Calculated properties

Task: estimate the DFT-PBEsol result for a chlorine-on-sulfur substitution in GaAgMg2S4 in I-42m (1/16 substitution) (remark: doubtful: two programs disagree under PBEsol).
Answer: total magnetization of the cell 0.923 μ_B and maximum atom-resolved spin moment 0.280 μ_B

Q: What does BEEF-vdW give for AlCu2Nb in P4/mmm?
A: The atomic volume is 14 Å³/atom.

Task: estimate the DFT (LDA) result for Ni5MnSe8 in I-4m2.
Answer: N(E) within ~0.4 eV of E_F 0.635 states/eV per atom, spin polarisation of the electronic states near the Fermi level -15.61 % and maximum atom-resolved spin moment 2.295 μ_B

Q: What does optPBE-vdW give for the (100) surface of CrCoPt2 in I4/mmm (3.7 Å film) (remark: not the ground state)?
A: The surface energy per unit area is 2.3 J m-2.

Task: estimate the DFT (r2SCAN) result for the (100) surface of Zr2Ti2BiSb in I4mm (6.0 Å film).
Answer: electron work function 3.7 eV

Q: What does DFT-PBEsol give for the (001) surface of InCu2Pd8 in C2/m (film 11.8 angstroms in thickness)?
A: The theoretical E_gap is 0.0 eV.

Task: estimate the DFT (LDA) result for InAl2PdRh2Zr3 in Amm2.
Answer: N(E) within ~0.4 eV of E_F 0.487 states/eV per atom

Q: What does DFT (LDA) give for a nitrogen-on-oxygen substitution in dilithium oxide in P4_2/mnm (1/8 substitution)?
A: The theoretical ε(lowest unoccupied) − ε(highest occupied) is 0.000 eV.

Task: estimate the DFT-PBEsol result for the (110) surface of CuAu3 in Pmmm (film 8.1 angstroms in thickness).
Answer: surface energy per unit area 1.3 J m-2

Q: What does SevenNet-0 (machine-learned potential) give for ordered Sc0.375In0.25Al0.375N in R3m?
A: The elastic tensor component C44 is 101.5 GPa and the Hill-averaged Poisson ratio is 0.324.

Task: estimate the r²SCAN+rVV10 result for the (110) surface of FeRuTiGe in F-43m (film 8.3 angstroms in thickness) (remark: doubtful: the cells may be in different spin or electronic states, so their differences needn't come from the stated change).
Answer: electron work function 4.4 eV

Task: estimate the hybrid DFT (HSE06) result for Al2NiRhLa in P4/nmm.
Answer: N(E) within ~0.2 eV of E_F 0.455 states/eV per atom

Q: What does DFT (r2SCAN) give for a gallium-on-aluminum substitution in Al2ScSi in P4/mmm (1/16 substitution)?
A: The a is 3.935 angstrom, the c is 4.264 angstrom, the average distance from the impurity site to the 12 nearest atoms is 2.892 angstrom and the relative variation of the volume per atom is 0.073 %.

Task: estimate the DFT (LDA) result for the (100) surface of Ru2YGeSi in I4mm (film 8.3 angstroms in thickness).
Answer: electron work function 4.7 eV

Q: What does MACE-MPA-0 (machine-learned potential) give for a neutral tellurium monovacancy (site 2 of 5) in ZnCd5STe5 in Pmm2 (24-atom supercell, referenced to the pure elements)?
A: The formation energy E_f is 2.5 eV.

Q: What does BLYP give for a (11-20) film of TiSe (about 8 Å thick)?
A: The N(E) within ~0.2 eV of E_F is 0.856 states/eV per atom.

Q: What does hybrid DFT (HSE06) give for a neutral Sn vacancy (site 1 of 3) in La2Pt3AgSn4 in P-4m2 (30-atom cell, from the pure elements) (remark: doubtful: it includes the strain energy of another functional's geometry)?
A: The formation energy E_f is 2.3 eV.

Task: estimate the DFT-PBEsol result for the (11-20) surface of PdNiCu2 in R-3m (7.8 Å film).
Answer: N(E) within ~0.2 eV of E_F 0.985 states/eV per atom, spin polarisation of the electronic states near the Fermi level -43.54 % and maximum atom-resolved spin moment 0.529 μ_B

Q: What does PET-OMat-S (machine-learned potential) give for PdFe4Hf5 in P4/mmm?
A: The minimum optical phonon frequency ω_min at the Γ point (imaginary modes negative) is 37.90 1/cm.

Q: What does DFT (r2SCAN) give for barium hydride nitride in P-3m1?
A: The Hill shear modulus is 18.37 GPa, the isotropic Young's modulus in the Voigt–Reuss–Hill (VRH) scheme is 46.60 GPa, the elastic tensor component C11 is 69.26 GPa, the elastic tensor component C12 is 37.05 GPa, the elastic tensor component C13 is 7.60 GPa and the elastic tensor component C33 is 64.60 GPa.

Q: What does DFT (r2SCAN) give for the (001) surface of InTi in Pmma (film 10.2 angstroms in thickness)?
A: The electron work function is 4.8 eV.

Q: What does DFT (r2SCAN) give for the (010) surface of CoAuK2O4 in Amm2 (film 11.1 angstroms in thickness)?
A: The maximum atom-resolved spin moment is 1.631 μ_B.

Task: estimate the PET-OMAD-S (machine-learned potential) result for RhTa2 in I4/mcm.
Answer: minimum optical phonon frequency ω_min at the Γ point (imaginary modes negative) 83.21 1/cm

Task: estimate the r²SCAN+D3(BJ) result for a gold-on-zinc substitution (next to 8 Y and 6 Zn) in Zn5RhY6 in C2/m (1/15 substitution).
Answer: N(E) within ~0.4 eV of E_F 0.593 states/eV per atom